DFT results

* the gas-phase reaction Al2(C2H5)6 → 2 Al(C2H5)3: ωB97M(2)//PBE0-D3(BJ) (remark: not checked against measurements) enthalpy of dissociation at 298 K 87.9 kJ mol⁻¹
* gas-phase reaction [GaMe2(NMe2)]2 → 2 GaMe2(NMe2): PBE0-D3(BJ) (remark: not checked against measurements) dissociation enthalpy at 298 K 180.8 kJ mol⁻¹, ΔrS(298 K, 1 bar) 222 J/(mol K)
* gas-phase reaction [Cu(OAc)]2 → 2 Cu(OAc): CCSD(T)//PBE0-D3(BJ) (remark: not checked against measurements) dissociation enthalpy at 298 K 383.8 kJ mol⁻¹
* gas-phase reaction [In(NHtBu)3]2 → 2 In(NHtBu)3: r²SCAN-D4//PBE0-D3(BJ) (remark: not checked against measurements) dissociation enthalpy at 298 K 205.5 kJ mol⁻¹
* gas-phase reaction [ZnH(NMe2)]2 → 2 ZnH(NMe2): ωB97M(2)//PBE0-D3(BJ) (remark: not checked against measurements) dissociation enthalpy at 298 K 141.7 kJ mol⁻¹
* the gas-phase reaction [GaMe2(OAc)]2 → 2 GaMe2(OAc): ωB97M-V//PBE0-D3(BJ) (remark: not checked against measurements) dissociation enthalpy at 298 K 80.9 kJ mol⁻¹, ΔG (298 K, 1 bar) 23 kJ mol⁻¹, ΔG (500 K, 1 bar) -18 kJ mol⁻¹, ΔG (700 K, 1 bar) -58 kJ mol⁻¹
* gas-phase reaction [Ga(NEt2)3]2 → 2 Ga(NEt2)3: PBE0-D3(BJ) (remark: not checked against measurements) dissociation enthalpy at 298 K 144.6 kJ mol⁻¹, ΔrS(298 K, 1 bar) 269 J/(mol K)
* gas-phase reaction [Al(NEt2)3]2 → 2 Al(NEt2)3: ωB97M(2)//PBE0-D3(BJ) (remark: not checked against measurements) dissociation enthalpy at 298 K 189.0 kJ mol⁻¹
* the gas-phase reaction Nb2(CH3O)10 → 2 Nb(CH3O)5: ωB97M(2)//PBE0-D3(BJ) (remark: not checked against measurements) enthalpy of dissociation at 298 K 152.3 kJ mol⁻¹
* the gas-phase reaction [In(OtBu)]2 → 2 In(OtBu): ωB97M(2)//PBE0-D3(BJ) (remark: not checked against measurements) dissociation enthalpy at 298 K 149.8 kJ mol⁻¹
* gas-phase reaction [InHCl2]2 → 2 InHCl2: CCSD(T)//PBE0-D3(BJ) (remark: not checked against measurements) dissociation enthalpy at 298 K 127.9 kJ mol⁻¹
* the gas-phase reaction [ZnCl(OAc)]2 → 2 ZnCl(OAc): r²SCAN-D4//PBE0-D3(BJ) (remark: not checked against measurements) dissociation enthalpy at 298 K 118.3 kJ mol⁻¹